According to ωB97M-V/C-PCM//B3LYP-D4, aqueous-phase Si–O bond scission by H$_{3}$PO$_{4}$ + H$_{3}$O⁺ in the SiO$_{2}$ model cluster SiF$_{3}$-OSiH$_{3}$ (3 extra explicit H2O, [preassociated etchant] = 1 M, associative mechanism) (remark: this method missed its lab check; rough, as its top isn't a saddle) has an activation free energy at 25 °C (largest rise from the reactants or any earlier minimum) of 76.6 kJ/mol and a log10 k (Eyring, per bond, k in s⁻¹, 25 °C, 1 M preassociated etchant) of -0.6.
At the r2SCAN molecular dynamics level, the recoil ejection of Ga(OH2) from the surface of initially clean a-InGaZnO$_{4}$ carrying 12.0 HCl per square nanometre (Ga(OH$_{2}$) given 20.41 eV along the outward surface normal as one unit, bound by 4 Ga-O bonds, Ga 6.90 Å beneath the top atom, 1.16 nm² cell, T = 0 K, one MD run, leaving fragment counted as the kicked atoms and any ligands that stayed on them, without those that detached) (remark: may be off, as the trajectory didn't conserve energy well; a learned potential made the glass) shows a surface-normal kinetic energy of the escaping fragment at 194.66 fs of 5.67 eV, a surface-normal kinetic energy of the escaping fragment at 209.63 fs of 4.40 eV, a surface-normal kinetic energy of the escaping fragment at 227.03 fs of 3.84 eV, a surface-normal kinetic energy of the escaping fragment at 244.05 fs of 3.60 eV and a surface-normal kinetic energy of the escaping fragment at 261.06 fs of 3.29 eV.
At the r2SCAN+rVV10 level, a C atom (bonded to 3 H and C; 2.3 Å above the adsorbate-free surface's top heavy atom) of intact adsorbed Hf(NEtMe)4 on a-Al$_{2}$O$_{3}$ (7.2 OH/nm²) (surface coverage 0.45 nm⁻²) (remark: one small patch, and a learned potential made the glass; the surface is metastable, as it has a lower form; at best metastable, as a reacted form is lower) shows an interatomic distance between bonded C and H atoms of 1.09 Å and a bond distance R(C–C) of 1.53 Å.
At the r2SCAN on r2SCAN+rVV10 geometries level, a Cl atom (in Cl2Ti; bonded to Ti; accepting an H bond from N; one of 2 alike) of the adsorbed product of the step N-TiCl3* + H → N-TiCl2* + HCl (earlier: TiCl4 binds at N-H and loses Cl as HCl) on (111) surface of TiN with a full NH overlayer where the next nitrogen layer would lie (surface coverage 1.08 nm⁻²) (remark: an idealized termination; the product may have lower forms) shows an atoms-in-molecules (AIM) charge on Cl in the ground state of -0.67 e, a Bader charge on core-ionised Cl, counting the hole's positive charge of 0.01 e and a gain in QTAIM electron population of the adsorbate due to the core hole (exaggerates the charge transfer) of 0.52.